{"formula": "Hf_In near the a-HfO2/a-In3GaZn2O8 interface", "case": "0.8 Å into the amorphous In3GaZn2O8 from interface 2, at a site bonded to 6 O, Fermi level at the VBM of amorphous In3GaZn2O8, against hcp Hf and tetragonal In", "xc": "DFT-r2SCAN", "remark": "one site in one model; not checked against measurements", "formation energy for a defect charge of +1 [eV]": -6.99}
{"formula": "CH3CH2CH2CH adsorbed on Co/Si-terminated CoSi2(110)", "xc": "rev-vdW-DF2", "remark": "this method missed its lab check", "formation energy relative to CH4(g) and H2(g) [eV]": 2.06}
{"formula": "O interstitial near the amorphous HfO2/amorphous In2O3 interface", "case": "distance to interface 1 = 6.9 Å, in a-In2O3, CN(O) = 2 at q = +2, CN(In) = 4 at q = -2, E_F - E_VBM(a-In2O3) = 0, μ referenced to O2 molecules", "xc": "DFT-HSE06", "remark": "one site in one model; not checked against measurements", "formation energy for a defect charge of 0 [eV]": 0.73}
{"formula": "Si vacancy near the interface of Al2O3 on the (0001) face of 4H-SiC", "case": "4.0 Å into the 4H-SiC from interface 2, the C face, (000-1), of 4H-SiC against Al2O3, at a site bonded to 4 C, Fermi level at the VBM of 4H-SiC, against Si", "xc": "DFT-HSE06", "remark": "one site in one model; the defect moves or rebonds away from this site; not checked against measurements", "formation energy for a defect charge of +2 [eV]": 3.93, "formation energy for a defect charge of +1 [eV]": 5.29}
{"formula": "F-for-O substitution in amorphous Ga-Zn oxide with 5 Ga to every 1 Zn", "case": "site-averaged, Fermi level at the conduction band minimum (n-type limit), ½F2 and ½O2 references", "xc": "HISS", "remark": "a learned potential made the glass; not checked against measurements", "energy of formation for charge state +1 [eV]": 0.53, "energy of formation for charge state -1 [eV]": 0.04}
{"formula": "adsorbed CH3CHCHNCH3 on θ-CuAl2(101) with mixed Al/Cu termination", "xc": "rev-vdW-DF2", "remark": "this method missed its lab check", "ΔE_f (vs. CH4(g), NH3(g), H2(g)) [eV]": 3.13}
{"formula": "c-C(CH2C)CHCHCHCH/Ir(100)", "xc": "RPBE//rev-vdW-DF2", "remark": "the same calculation in rev-vdW-DF2 missed its lab check", "formation energy relative to CH4(g) and H2(g) [eV]": 7.31}
{"formula": "B_i close to the Si(001)–Si4O5N2 boundary", "case": "0.5 Å into the amorphous Si4O5N2 from interface 2, bonded to 1 O + 2 Si at charge +1, bonded to 1 N + 1 O + 1 Si at charge -1, Fermi level at the VBM of Si, against α-rhombohedral B", "xc": "DFT-HSE06", "remark": "one site in one model; includes a wider rearrangement of the stack; not checked against measurements", "formation energy for a defect charge of -1 [eV]": 3.55}
{"formula": "interstitial O near the interface of amorphous ZrO2 on amorphous Al2O3", "case": "5.3 Å into the amorphous ZrO2 from interface 1, bonded to 1 O + 2 Zr at charge +2, bonded to 3 Zr at charge -2, Fermi level at the VBM of amorphous ZrO2, against O2 molecules", "xc": "HISS", "remark": "one site in one model; not converged with the cell's size; its depth differs with its charge; not checked against measurements", "formation energy for a defect charge of -1 [eV]": 3.68, "formation energy for a defect charge of -2 [eV]": 4.98}
{"formula": "interstitial O near the interface of amorphous HfO2 on monolayer WSe2", "case": "6.8 Å into the amorphous HfO2 from interface 2, bonded to 3 Hf at charge 0, bonded to 3 Hf at charge -2, Fermi level at the VBM of monolayer WSe2, against O2 molecules", "xc": "r2SCAN+rVV10", "remark": "one site in one model; the defect moves or rebonds away from this site; not checked against measurements", "formation energy for a defect charge of 0 [eV]": 0.60}
{"formula": "interstitial H near the interfaces of the Si(001)/SiO2/Hf0.5Zr0.5O2 stack", "case": "1.3 Å into the amorphous SiO2 from interface 1, the upper (001) face of Si against SiO2, bonded to 1 Si at charge +1, bonded to 1 Si at charge -1, Fermi level at the VBM of Si, against H2 molecules", "xc": "DFT-HSE06", "remark": "one site in one model; its rebonding leaves an atom further out short of a bond; not checked against measurements", "formation energy for a defect charge of 0 [eV]": 1.21}
{"formula": "Al(CH3CH(CH2)CH3)2Cp adsorbed on Al/Cu-terminated η2-CuAl(001) (axes b < c < a)", "xc": "RPBE//rev-vdW-DF2", "remark": "the same calculation in rev-vdW-DF2 missed its lab check; an adsorbate's ring lies on the surface, and has nearly left its metal", "energy of formation from gaseous Al(CH3CH(CH2)CH3)2Cp [eV]": 0.46, "formation energy w.r.t. Al(s) + CH4(g) + H2(g) [eV]": 13.31}
{"formula": "adsorbed cyclo[CH2CH2CHCHCH] on the Al-terminated Ni2Al3(10-11) surface", "xc": "optB88-vdW//rev-vdW-DF2", "remark": "the same calculation in rev-vdW-DF2 missed its lab check", "formation energy relative to CH4(g) and H2(g) [eV]": 3.48}
{"formula": "Ga interstitial near the amorphous Al2O3/amorphous InGa3Zn2O8 interface", "case": "6.8 Å into the amorphous InGa3Zn2O8 from interface 1, bonded to 4 O at charge +3, bonded to 1 In + 3 O at charge +1, Fermi level at the VBM of amorphous InGa3Zn2O8, against α-Ga", "xc": "DFT-HSE06", "remark": "one site in one model; includes a wider rearrangement of the stack; a hybrid's energy for a metal is a doubtful reference; not checked against measurements", "formation energy for a defect charge of +2 [eV]": -4.43}
{"formula": "interstitial O near the interface of SiO2 on 4H-SiC(11-20)", "case": "7.4 Å into the 4H-SiC from interface 2, bonded to 1 C + 1 Si at charge 0, bonded to 4 Si at charge -2, Fermi level at the VBM of 4H-SiC, against O2 molecules", "xc": "HISS", "remark": "one site in one model; not checked against measurements", "formation energy for a defect charge of 0 [eV]": 0.91, "formation energy for a defect charge of -1 [eV]": 4.95, "formation energy for a defect charge of -2 [eV]": 6.90}
{"formula": "O interstitial in amorphous In-Ga-Zn-O (In:Ga:Zn = 4:1:1)", "case": "at a site where it rests at charge 0 as a peroxide ion, with O bonded to Ga at 2.00 Å, In at 2.26 Å, Zn at 2.30 Å, and O bonded to Zn at 1.99 Å, Ga at 2.03 Å, In at 2.28 Å, Fermi level at the conduction band minimum, against ½O2", "xc": "DD-PBE0", "remark": "a learned potential made the glass; not checked against measurements, and a related check on crystals missed; one site in one model; includes a lasting rearrangement of the glass", "energy of formation for charge state 0 [eV]": 1.19, "energy of formation for charge state -2 [eV]": -1.56}
{"formula": "Al(acac)Cl adsorbed on Al-terminated NiAl(100)", "case": "acac: acetylacetonate", "xc": "optB88-vdW//rev-vdW-DF2", "remark": "the same calculation in rev-vdW-DF2 missed its lab check", "ΔE_form, energy zero set by solid Al and CH4, H2O, HCl and H2 gases [eV]": -1.17}
{"formula": "interstitial Cl in amorphous In-Zn oxide (In:Zn = 2:1)", "case": "at a site where it rests at charge -1 as a chloride ion, with Cl bonded to Zn at 2.40 Å, In at 2.62 Å, In at 2.68 Å, Fermi level at the conduction band minimum, against ½Cl2", "xc": "DFT-HSE06", "remark": "a learned potential made the glass; not checked against measurements; one site in one model; includes a lasting rearrangement of the glass", "energy of formation for charge state -1 [eV]": -0.34}
{"formula": "O interstitial near the amorphous HfO2/amorphous InGaZn4O7 interface", "case": "1.0 Å from interface 2 in a-InGaZn4O7, bonded to 2 O for q = +2 and to 2 Hf + 1 Zn for q = -2, E_F at the VBM of a-InGaZn4O7, relative to O2 molecules", "xc": "DFT-HSE06", "remark": "one site in one model; includes a wider rearrangement of the stack; not converged with the cell's size; its depth differs with its charge; not checked against measurements", "formation energy for a defect charge of -2 [eV]": 4.85}
{"formula": "O vacancy near the interface of HfO2/SiO2 on Si(001) (model 2)", "case": "3.1 Å into the amorphous HfO2 from interface 3, the second interface of SiO2 with HfO2, at a site bonded to 3 Hf, Fermi level at the VBM of Si, against O2 molecules", "xc": "DFT-r2SCAN", "remark": "one site in one model; not converged with the cell's size; not checked against measurements", "formation energy for a defect charge of +1 [eV]": 5.28}
{"formula": "F_O defect in amorphous InGaZnO4 with a low mass density of 4.75 g cm⁻³", "case": "former O site (originally 3 × Zn at 1.95/2.00/2.05 Å, 1 × In at 2.06 Å), E_F at CB edge, vs. 1/2 F2 and 1/2 O2", "xc": "HSE06 (relaxed in HSE06)", "remark": "a learned potential made the glass; not checked against measurements; one site in one model", "energy of formation for charge state +1 [eV]": -1.16}
{"formula": "COOH on Ru(10-15) + 1.2 chd/nm² precoverage", "case": "1.69 nm² cell, chd: 1,3-cyclohexadiene", "xc": "optB88-vdW//rev-vdW-DF2", "remark": "the same calculation in rev-vdW-DF2 missed its lab check on clean surfaces", "ΔE_f (vs. H2O(g), CH4(g), H2(g)) [eV]": 0.74}
{"formula": "interstitial O in amorphous In-Ga-Zn oxide (In:Ga:Zn = 2:1:2)", "case": "at a site where it rests at charge 0 as a peroxide ion, with O bonded to Ga at 2.12 Å, In at 2.23 Å, and O bonded to Ga at 1.94 Å, Zn at 1.97 Å, Fermi level at the conduction band minimum, against ½O2", "xc": "DFT-r2SCAN", "remark": "a learned potential made the glass; not checked against measurements, and a related check on crystals missed; one site in one model", "energy of formation for charge state -2 [eV]": -0.74}
{"formula": "nitrogen on the oxygen site near the Al2O3/Al0.25Ga0.75N(0001) interface", "case": "1.0 Å into the amorphous Al2O3 from interface 1, the Ga face, (0001), of Al0.25Ga0.75N against Al2O3, at a site bonded to 2 Al + 1 Ga, Fermi level at the VBM of Al0.25Ga0.75N, against N2 molecules and O2 molecules", "xc": "HISS", "remark": "one site in one model; not checked against measurements", "formation energy for a defect charge of 0 [eV]": 4.79, "formation energy for a defect charge of -1 [eV]": 7.77}
{"formula": "C2 adsorbed on Al/Co-terminated CoAl(110) precovered with 14.3 Al per nm²", "case": "0.91 nm² cell", "xc": "r2SCAN+rVV10//rev-vdW-DF2", "remark": "the same calculation in rev-vdW-DF2 missed its lab check on clean surfaces; an adsorbed state may be short-lived; the slab's lower magnetic state isn't used", "formation energy relative to CH4(g) and H2(g) [eV]": 4.13}
{"formula": "H_i close to the Si(001)–Si2N2O boundary", "case": "4.5 Å into the amorphous Si2N2O from interface 2, bonded to 1 N at charge +1, bonded to 1 N at charge -1, Fermi level at the VBM of Si, against H2 molecules", "xc": "DFT-HSE06", "remark": "one site in one model; its rebonding leaves an atom further out short of a bond; the H stays a proton, with its electrons on the stack's own atoms; its depth differs with its charge; not checked against measurements", "formation energy for a defect charge of -1 [eV]": 1.98}
{"formula": "SiHCl2 adsorbed on Si-terminated MnP-type RhSi(011) (axes b < a < c) precovered with 20.2 Rh per nm²", "case": "1.58 nm² cell", "xc": "RPBE//rev-vdW-DF2", "remark": "the same calculation in rev-vdW-DF2 missed its lab check on clean surfaces", "ΔE_f (vs. HCl(g), SiH4(g), H2(g)) [eV]": -3.19}
{"formula": "Cl interstitial in amorphous In-Ga-Zn-O (In:Ga:Zn = 1:3:2)", "case": "relative to ½Cl2 with E_F at the conduction band minimum, for a site whose q = -1 configuration is chloride, Cl bridging two Ga atoms at 2.35 and 2.55 Å", "xc": "HISS", "remark": "a learned potential made the glass; not checked against measurements; one site in one model; includes a lasting rearrangement of the glass", "energy of formation for charge state -1 [eV]": -1.49}
{"formula": "SiCl3 adsorbed on Ni-terminated δ-Ni2Si(100) (axes b < a < c) precovered with 5.7 SiCl per nm²", "case": "1.05 nm² cell", "xc": "optB88-vdW//rev-vdW-DF2", "remark": "the same calculation in rev-vdW-DF2 missed its lab check on clean surfaces; the layer rearranges into a higher form than its reference, and a lower one may exist", "ΔE_f (vs. HCl(g), SiH4(g), H2(g)) [eV]": -2.77, "coverage-induced change in adsorption energy from the clean surface (positive if weaker) [eV]": 1.27}
{"formula": "CH3C(C)CH2 adsorbed on the Al/Ru termination of RuAl(110)", "xc": "rev-vdW-DF2", "remark": "this method missed its lab check", "formation energy relative to CH4(g) and H2(g) [eV]": 3.04}
{"formula": "NiCl on Ni/Si-terminated NiSi(111) with 5.2 preadsorbed I atoms/nm²", "case": "supercell area of 1.16 nm²", "xc": "optB88-vdW//rev-vdW-DF2", "remark": "the same calculation in rev-vdW-DF2 missed its lab check on clean surfaces; the layer rearranges into a higher form than its reference, and a lower one may exist", "formation energy w.r.t. Ni(s) + HCl(g) + H2(g) [eV]": -1.28, "coverage-induced change in adsorption energy from the clean surface (positive if weaker) [eV]": 0.63}
{"formula": "RhCl2 adsorbed on Rh(211) precovered with 3.7 P per nm²", "case": "1.07 nm² cell", "xc": "RPBE//rev-vdW-DF2", "remark": "the same calculation in rev-vdW-DF2 missed its lab check on clean surfaces", "formation energy w.r.t. Rh(s) + HCl(g) + H2(g) [eV]": -0.57, "coverage-induced change in adsorption energy from the clean surface (positive if weaker) [eV]": 0.89}